According to ωB97M-V//ωB97X-D3(BJ), the gas-phase ion-pair formation e⁻ + BMe2Ph → BMe2⁺ + Ph⁻ + e⁻ (remark: not checked against measurements) has a thermochemical threshold Eth(0 K) of 9.78 eV. At the r2SCAN-D4//ωB97X-D3(BJ) level, the gas-phase dissociative electron attachment e⁻ + Y(NH2)(OiPr)2 → Y(NH2)(OiPr)⁻ + OiPr (remark: not checked against measurements) shows a thermochemical threshold Eth(0 K) of 4.06 eV.